Simulation summary

formula, space group, case, functional, remark, surface energy per unit area [J m-2]
hexagonal InCuSc, P-62m, "(10-10) facet, thickness t = 6.3 Å", LDA, doubtful: it includes the strain energy of another functional's geometry, 1.89
orthorhombic NiPtCo4, Pmm2, "(110) facet, thickness t = 6.2 Å", PBEsol, -, 2.24
tetragonal HgAg2GeSe4, I-42m, "(100) facet, thickness t = 11.8 Å", vdW-DF-C09, doubtful: it includes the strain energy of another functional's geometry, 0.61
monoclinic InCdAgS3, Cm, "(010) facet, thickness t = 4.1 Å", HISS, doubtful: it includes the strain energy of another functional's geometry, 0.34
monoclinic CsAsF4, C2, "(100) facet, thickness t = 7.6 Å", r²SCAN+SOC, doubtful: it includes the strain energy of another functional's geometry, 0.09
tetragonal SnGa8, I4/mmm, "(110) facet, thickness t = 18.4 Å", PBEsol, -, 0.68
Ta3W2Mo, P4/mmm, "(110) surface, 6.8 Å film", EAM (force field), -, 2.19
orthorhombic In3Sr2, Fdd2, "(100) facet, thickness t = 8.5 Å", PET-OMAD-S (machine-learned potential), -, 0.57
PtAgO2, C2/m, "(110) surface, 8.8 Å film", optB86b-vdW, doubtful: it includes the strain energy of another functional's geometry, 1.87
tetragonal AlRh5Ti4, P4/mmm, "(101) facet, thickness t = 8.6 Å", PBEsol, -, 2.58
PuOBr, P4/nmm, "(100) surface, 8.1 Å film", HSE06, doubtful: it includes the strain energy of another functional's geometry, 0.46
cubic InCoIrHf, F-43m, "(110) facet, thickness t = 6.7 Å", HSEsol, doubtful: it includes the strain energy of another functional's geometry, 2.17
orthorhombic TiWHf2O8, Cmm2, "(010) facet, thickness t = 10.1 Å", HISS, doubtful: it includes the strain energy of another functional's geometry, 0.93
Ca2WO5, C2, "(001) surface, 16.1 Å film", BLYP, doubtful: it includes the strain energy of another functional's geometry, 0.61
monoclinic SnPt2Sr2, C2/c, "(010) facet, thickness t = 8.9 Å", r²SCAN, -, 1.01
monoclinic ordered In0.25Al0.75P0.75As0.25, Cm, "(010) facet, thickness t = 6.0 Å", HSE06, -, 0.91